DFT results

[GAM] TaAlPb2O6 (Fm-3m): calculated band gap = 2.93 eV
[LDA] GaAlCr2S6 (Cm): calculated band gap = 0.87 eV
[r²SCAN] Ni2RuW (I-4m2): calculated band gap = 0.00 eV
[GGA-PBEsol] PbCdF6 (R-3), +3% equibiaxial strain in (0001), other strain components zero: calculated band gap = 2.27 eV
[TM] AlZn2Ag (I-4m2): calculated band gap = 0.00 eV
[HISS] BiK2LiF6 (R-3): calculated band gap = 6.82 eV
[TPSSh] GeGaSbSe (P3m1): calculated band gap = 0.71 eV
[HSE06] Al2ZnTi3 (Cmmm): calculated band gap = 0.00 eV
[GGA-PBEsol] V2MgS6 (C2/m), (001) biaxial strain, ε = +1.5%: calculated band gap = 0.62 eV
[r²SCAN] InSbO2 (P63/mmc): calculated band gap = 0.00 eV
[r2SCAN+SOC] LaPtGe2As (I4mm): calculated band gap = 0.00 eV
[QSGW] SnMgF6 (R-3): calculated band gap = 11.96 eV
[SCAN+rVV10] BiAgCs2Cl6 double perovskite: calculated band gap = 1.94 eV [experiment: band gap = 2.8 eV (indirect)]
[HSE06] PtHfSr2O6 (C2/m): calculated band gap = 3.45 eV
[r2SCAN+D3(BJ)] SnZrTiS6 (Cm), (001) biaxial strain, ε = +1.6%: calculated band gap = 0.81 eV
[r²SCAN] Mo2ZrN3 (P-6m2), lattice parameters set to ZrNb2N3 values: calculated band gap = 0.00 eV